{"formula": "polar orthorhombic (Pca21) HfO2 with La on 12.5% of the cation sites and compensating vacancies on 3.12% of the O sites, with the dopants filling adjacent cation planes in turn, normal to the polar phase's c axis", "case": "stress-free, Hf28La4O62 cell", "xc": "r²SCAN", "remark": "not checked against measurements; the polar phase is strongly distorted", "Hill bulk modulus [GPa]": 205, "Hill shear modulus [GPa]": 91}
{"formula": "monoclinic Hf0.5Zr0.5O2 of space group P21/c doped with Sc at a 6.25% cation-site fraction and H at a 3.12% anion-site fraction", "case": "0 GPa, Hf15Zr15Sc2O62H2 quasirandom supercell, single configuration", "xc": "r2SCAN+rVV10", "remark": "not checked against measurements", "Hill bulk modulus [GPa]": 194, "Hill shear modulus [GPa]": 96}
{"formula": "tetragonal (P42/nmc) HfO2 with Sr on 3.12% of the cation sites, compensating vacancies on 1.56% of the O sites and uncompensated vacancies on 1.56% of the O sites", "case": "stress-free, one quasi-random Hf31SrO62 cell", "xc": "r2SCAN+rVV10", "remark": "not checked against measurements; the tetragonal cell is distorted, and is tetragonal only on average", "Hill bulk modulus [GPa]": 216, "Hill shear modulus [GPa]": 86}
{"formula": "polar orthorhombic (Pca21) Hf0.25Zr0.75O2 with Sc on 12.5% of the cation sites and compensating vacancies on 3.12% of the O sites", "case": "stress-free, one quasi-random Zr21Hf7Sc4O62 cell", "xc": "HSE", "remark": "not checked against measurements; the polar phase is strongly distorted", "Hill bulk modulus [GPa]": 196, "Hill shear modulus [GPa]": 86}
{"formula": "polar orthorhombic (Pca21) Hf0.25Zr0.75O2 with Si on 6.25% of the cation sites", "case": "0 GPa, Zr23Hf7Si2O64 quasirandom supercell, single configuration", "xc": "r²SCAN", "remark": "not checked against measurements; a more distorted form of the stress-free polar phase is lower; uncertain, as one strain is very soft", "Hill bulk modulus [GPa]": 180, "Hill shear modulus [GPa]": 78}